Computed values

W_Ga-H complex near the a-HfO₂/a-InGaZnO₄ interface, 1.4 Å into the a-InGaZnO₄ from interface 1 by TASK (remark: one site in one model; one charge is only metastable; the glass itself may hold the carrier; not checked against measurements) → E(+1/0) − EV, with EV of amorphous InGaZnO₄ 3.07 eV
wurtzite GaN, substitutional As on the N site adjacent to substitutional P on the N site (As_N–P_N), energetically preferred configuration in each charge state by HSE06 hybrid DFT (remark: not checked against measurements) → minimum principal component of the elastic dipole tensor, charge state +1, Fermi level at the valence band maximum (positive for expansion) 29.3 eV, intermediate principal value of the force dipole tensor (elastic dipole, positive for dilation of the crystal) in the +1 charge state, EF at the valence band top 42.3 eV, largest principal value of the elastic dipole tensor in charge state +1 with the Fermi level at the VBM (positive for lattice expansion) 42.7 eV
gas-phase abstraction Rh(MeCp)(chd) + CH3 → Rh(cyclo[C(CH2)CHCHCHCH])(chd) + CH4, chd: 1,3-cyclohexadiene by ωB97M-V//ωB97X-D3(BJ) → Eckart tunnelling factor κ at 100 °C for the highest TS 8.8, Eckart tunnelling factor κ at 200 °C for the highest TS 3.5, Eckart tunnelling factor κ at 300 °C for the highest TS 2.3, Eckart tunnelling factor κ at 400 °C for the highest TS 1.8
monoclinic HfO₂ (space group P2₁/c, No. 14), substitutional C on the O site adjacent to substitutional Sc on the Hf site (C_O–Sc_Hf), charge +3, on the O site with 3 Hf at 2.04 to 2.14 Å, atom: O with 1 C at 1.36 Å, 1 Sc at 2.31 Å and 2 Hf at 2.31 to 2.33 Å, 1.4 Å from the defect by r2SCAN meta-GGA → ground-state q_Bader(O) -1.29 e, change in O Bader charge relative to the perfect crystal 0.00 e
Al₂Y (space group Fd3̄m, No. 227), added Y atom, occupying an Al site after displacing its Al atom by RPBE + defect scattering theory (remark: not checked against measurements; less reliable, as a host atom has left its site) → Δρ0/c in the dilute limit 68.3 μΩ cm per at.%
freestanding (110)-oriented rutile SnO₂ (P42/mnm) film 6 cation layers thick, unpassivated slab, 2×1 in-plane supercell, 1 Zn in place of Sn and 1 missing O per 43 Å², dopants in the second cation plane by one-shot HSE06 on r2SCAN+rVV10 orbitals and geometries (remark: not checked against measurements; the k-mesh can miss a band edge) → IE (dopant-side face) 8.56 eV, far-side ionization potential (IP) 8.62 eV, EA (surface nearest the dopants) 6.36 eV, electron affinity of the far surface 6.43 eV, theoretical bandgap energy (counting any surface states) 2.20 eV
O-vacancy defect near the interface between HfO₂ and GaAs(110), 0.0 Å deep in GaAs, measured from interface 1 (upper (110) face of GaAs against HfO₂), 1 Ga + 1 Hf neighbours by HSE06 hybrid DFT (remark: one site in one model; a metastable level; this method missed its lab check) → Franck–Condon (vertical) charge transition level, +2 → +1, above the GaAs valence band edge 0.79 eV, E_relax after vertical transition (+2 → +1) 0.75 eV, mass-weighted displacement ΔQ between charge states +2 and +1 7.4 amu^½ Å
O vacancy with added H near the Al₂O₃/In₀.₅Ga₀.₅As(110) interface, 0.3 Å from Al₂O₃/In₀.₅Ga₀.₅As interface 1 on the upper (110) face of In₀.₅Ga₀.₅As, within the amorphous Al₂O₃ by HSE06 hybrid DFT (remark: one site in one model; the passivant doesn't stay bonded at the defect; its depth differs with its charge) → total spin magnetization in charge state +1 0.00 Bohr magnetons, minimum bond length at the H atom (H–O bond), charge state +1 0.970 Å, intrinsic atomic orbital charge, H atom, q = +1 0.39 e
one Ir atom replacing one Al atom 4.7 Å under the Al-terminated (001) face of theta-phase CuAl₂ by rev-vdW-DF2 → height of Ir relative to the top atomic plane of the clean surface -4.79 Å, Ir offset from the lattice site 0.36 Å, shortest Ir–Al distance 2.46 Å, shortest Ir–Cu distance 2.72 Å, Bader charge of the iridium atom -2.09 e, largest atomic displacement in the host lattice 0.29 Å
MgO (space group Fm3̄m, No. 225), substitutional Sc on the Mg site adjacent to a missing O atom (Sc_Mg–v_O), charge 0, spin 1/2, about C2v symmetry, nucleus: Mg with 5 O at 2.07 to 2.14 Å, 2.93 Å from the atom with the most spin, mean of 2 alike by r2SCAN on HSE06 geometries (remark: the isotropic part lacks core polarization) → ²⁵Mg isotropic hyperfine coupling constant -24.6 MHz, ²⁵Mg axial hyperfine parameter b (A∥ = a + 2b) -1.76 MHz
bilayer of HfSSe (Se-Hf-S from the bottom) on HfSSe (S-Hf-Se from the bottom) sliding from AbC AcB to AbC BaC stacking, anion positions in capital letters, lowest atomic plane first by rev-vdW-DF2 (remark: not checked against measurements) → fixed lattice constant (a = a_monolayer) 3.675 Å, change in the vacuum-to-vacuum electric potential difference, top minus bottom -169.4 mV, switchable 2D polarisation (half the magnitude of the change in vertical dipole per unit area) 0.750 pC/m, monolayer C11^2D 77.6 N/m, monolayer C12^2D 14.8 N/m
a-In–Ga–Zn–O with cation ratio In:Ga:Zn = 3:2:1, Zn atom (bonded to 4 O and 1 H; to 4 O without the defect; 1.82 Å from the defect) at interstitial H (charge -1; as H on metal; nearest metals Ga at 1.6 Å, Zn at 1.8 Å, Ga at 2.9 Å, Ga at 3.2 Å and In at 3.4 Å) by LAK on r2SCAN geometries (remark: such values missed their lab check; a learned potential made the glass; usually not the lowest form at this charge) → QCC C_Q for Zn-67 7.6 MHz